{"formula": "hydroxylated monoclinic HfO2(-111) surface (2.3 terminal OH/nm², 2.3 bridging OH/nm²)", "case": "surface O atom (bonded to 3 Hf, and to Si of the adsorbate; 1.0 Å below the adsorbate-free surface's top heavy atom) beside intact adsorbed Si(nPr)(OMe)3, coverage 0.76 per nm²", "xc": "r2SCAN+rVV10", "minimum bond distance r_min(O–Hf) [Å]": 2.24, "longest O–Hf bond length [Å]": 2.52, "O–Si bond length to the adsorbate [Å]": 1.73}